Computed values

the chalcopyrite CdSnSb2 (101) surface was studied in r²SCAN+rVV10, where its γ_surf equals 0.6 J m⁻².
Within r2SCAN meta-GGA, the MgRu2O6 (0001) surface in P-31m, No. 162 is found to have a γ_surf of 0.6 J m⁻².
the YPaOs (201) surface in Pnma, No. 62 was studied in r2SCAN meta-GGA, where its γ_surf equals 1.4 J m⁻².
Within r2SCAN meta-GGA, the ZrNb2MnFe4 (10-14) surface in R3m, No. 160 is found to have a γ_surf of 2.4 J m⁻².
Within r2SCAN meta-GGA, the Cs2MgGe4 (010) surface in Pccn, No. 56 is found to have a γ_surf of 0.1 J m⁻².
Within r2SCAN meta-GGA, the Fe3Ni (30-31) surface in P6_3/mmc, No. 194 (remark: perhaps lowered by a distortion) is found to have a γ_surf of 1.9 J m⁻².
the Li3NbTe4 (100) surface in P-43m, No. 215 was studied in r²SCAN+rVV10, where its γ_surf equals 0.3 J m⁻².
Within r2SCAN meta-GGA, the (100) surface of YNi2 in Fd-3m (no spin) is found to have a γ_surf of 1.6 J m⁻².